r2SCAN gives LiGe2O2(AsO4) (space group C2/c) a calculated band gap Eg of 3.74 eV.
HSE06 predicts that Ag2RuBr4F2 (space group C2/m) has a calculated band gap Eg of 2.07 eV.
r2SCAN predicts that Li3Y(BO3)2 (space group P2_1/c) has an electron density-of-states effective mass of 0.66 mₑ, a conduction band effective density of states Nc at 300 K of 1.3e+19 cm^-3, an energy separation between the two lowest conduction bands of 0.62 eV, a mh of 4.2 mₑ, a hole DOS effective mass of 4.3 mₑ and a hole effective density of states (Nv) at 300 K of 2.3e+20 cm^-3.
HSE06 gives RbBCl4 (space group P-421c) a calculated band gap Eg of 7.06 eV.
r2SCAN predicts that Y5Ir4In intermetallic (space group P4/mmm) has an avg. Bader charge (Y) of 1.65 e, an avg. Bader charge (Ir) of -1.79 e and an avg. Bader charge (In) of -1.09 e.
r2SCAN+U predicts that MnFe(BO3)2 (space group P-1) has a distance between the nearest boron and oxygen atoms of 1.36 Å, a distance between the nearest manganese and oxygen atoms of 1.95 Å and a distance between the nearest iron and oxygen atoms of 1.97 Å.
r2SCAN predicts that ZrCo3Al2 (space group P4/mmm) has a product of resistivity and electron mean free path along the least favourable axis of 20.3 ×10⁻¹⁶ Ω m².
r2SCAN+U gives CaFe3F9 (calcium iron fluoride) (space group P2_1/m) an avg. Bader charge (Ca) of 1.71 e, an avg. Bader charge (Fe) of 1.79 e and an avg. Bader charge (F) of -0.79 e.
r2SCAN gives Zr9O2N4 (space group P-3c1) a Zr 4d PDOS at EF (states/eV/Zr atom) of 0.48, an O 2p PDOS at EF (states/eV/O atom) of 0.10 and a N 2p PDOS at EF (states/eV/N atom) of 0.096.
r2SCAN predicts that Y2IrSb (yttrium iridium antimonide) (space group Amm2) has an average QTAIM atomic volume of Y of 16.0 Å3, an average QTAIM atomic volume of Ir of 32.4 Å3 and an average QTAIM atomic volume of Sb of 32.6 Å3.
r2SCAN gives Ta3Nb2B6 (tantalum niobium boride) (space group Cmmm) a product of resistivity and electron mean free path along the least favourable axis of 14.0 ×10⁻¹⁶ Ω m².
r2SCAN gives LaAg2CuF8 (lanthanum silver copper fluoride) (space group P-1) a formation energy of -2.42 eV atom⁻¹.
r2SCAN gives TaRu intermetallic (space group Pmma) a distance between the nearest tantalum and ruthenium atoms of 2.63 Å.
r2SCAN+U gives Ta3W(PO4)6 (space group R3) a single-crystal elastic constant C11 of 130 GPa, a single-crystal elastic constant C12 of 31.3 GPa, a single-crystal elastic constant C13 of 48.5 GPa, a single-crystal elastic constant C33 of 71.9 GPa, a single-crystal elastic constant C44 of 57.2 GPa and a single-crystal elastic constant C14 of -15.1 GPa.
r2SCAN gives Ce6PuMg2 intermetallic (space group C2/m) a product of resistivity and electron mean free path along the least favourable axis of 42.3 ×10⁻¹⁶ Ω m² and a current spin polarization of -40 %.
r2SCAN gives CaB3O5(OH) (space group Pna2_1) an EFG Vzz (Ca) of 3.88 ×10²¹ V/m², an EFG asymmetry parameter η at the Ca site of 0.37, an unsigned quadrupole coupling constant (QCC) of Ca of 3.83 MHz, a highest Ca NQR frequency of 0.809 MHz, an EFG Vzz (H) of 3.79 ×10²¹ V/m² and an EFG asymmetry parameter η at the H site of 0.07.